Simulation summary

rigid-ion Morse (force field) predicts that Ba2MgO3 (Immm) (remark: without LO-TO splitting) has a highest zone-center phonon frequency of 461 cm⁻¹.
r2SCAN gives TaPt2 (Immm) (remark: without LO-TO splitting) a highest zone-center phonon frequency of 171 cm⁻¹.
SevenNet-l3i5 (machine-learned potential) gives Fe4RuIrAl6 (I4/mmm) an elastic Debye temperature of 517.4 K.
MACE-MPA-0 (machine-learned potential) gives Mg2SiO4 (Imma) a formation energy of -2.8 eV per atom. Experimentally, Mg2SiO4 (forsterite, Pnma) has a formation enthalpy of -2177 kJ/mol (298.15 K).